{"formula": "MoCu3", "sg": "#47", "xc": "r2SCAN+rVV10", "remark": "doubtful", "N(E) within ~0.2 eV of EF [states/eV per atom]": 0.579}
{"formula": "ordered Ga0.2Sc0.2Al0.6N", "sg": "#1", "xc": "LDA", "remark": "doubtful", "directionally averaged hole effective mass (harmonic mean) [m_e]": 2.299}
{"formula": "YScCTe", "sg": "#186", "xc": "mBEEF", "calculated bandgap [eV]": 0.00}
{"formula": "Rb2S", "sg": "P42/mnm", "xc": "HSE06", "E_f [eV per atom]": -0.99, "measured": "Rb2S (Fm-3m): formation enthalpy -83.2 kcal/mol (298 K)"}
{"formula": "HfMoTe4", "sg": "#3", "xc": "SCAN+rVV10", "N(E) within ~0.4 eV of EF [states/eV per atom]": 0.603}
{"formula": "PdCoIn2", "sg": "#225", "xc": "PBEsol+DMFT", "calculated bandgap [eV]": 0.00}
{"formula": "W5TiAl2", "sg": "P-4m2", "xc": "PBEsol", "incompressibility [GPa]": 241}
{"formula": "TaNiGa", "sg": "#216", "xc": "LDA", "calculated smallest valence-to-conduction band gap at the same k-point [eV]": 0.255}
{"formula": "ordered Cs0.5Rb0.5KAuSb", "sg": "#6", "case": "-0.5% biaxial strain in the (001) plane", "xc": "PBEsol", "strain energy per atom [meV per atom]": 0.076, "mean in-plane stress σ∥ (positive = tensile) [GPa]": -0.067}
{"formula": "MnRhPtSn", "sg": "F-43m", "xc": "PBEsol", "frequency of the lowest Γ-point optical mode (negative values denote imaginary frequencies) [cm^-1]": 82.78}
{"formula": "HgNi", "sg": "#221", "xc": "TPSS", "N(E) within ~0.2 eV of EF [states/eV per atom]": 0.605, "mean Fermi speed [10⁵ m/s]": 5.527}
{"formula": "OsPdBi", "sg": "#216", "xc": "PBEsol", "calculated bandgap [eV]": 0.00}
{"formula": "9R-BaRuO3", "sg": "R-3m", "case": "-2.4% uniaxial strain along [11-20]", "xc": "PBEsol", "strain energy per atom [meV per atom]": 3.720, "applied uniaxial stress (σ > 0 for tension) [GPa]": -3.703}
{"formula": "BaInAlTe4", "sg": "P4/nbm", "xc": "PBEsol", "frequency of the lowest Γ-point optical mode (negative values denote imaginary frequencies) [cm^-1]": 27.84}
{"formula": "B1 MgS", "xc": "HSE06", "calculated smallest valence-to-conduction band gap at the same k-point [eV]": 4.865}
{"formula": "CdPbSe2", "sg": "#123", "xc": "PBEsol", "mean atomic volume [A^3/atom]": 25.4}